Calculations on Cd at the Ga position in ZrNbGa (No. 139) (1 of 10 replaced) with DFT (r2SCAN) yield a DOS within ~0.4 eV of EF of 0.761 states/eV per atom.
With r2SCAN+D3(BJ)-ATM, we obtain for Zr2CuSi4 (Cmcm) a DOS within ~0.4 eV of EF of 0.263 states/eV per atom.
With optB88-vdW, we obtain for Y3Cu3AlIn2 (No. 38) a DOS within ~0.4 eV of EF of 0.531 states/eV per atom.
With DFT (PBEsol), we obtain for Sb substituting for Si (site 5 of 5) in VMo4Si10 (I4/mmm) (10% Sb) a DOS within ~0.4 eV of EF of 0.206 states/eV per atom.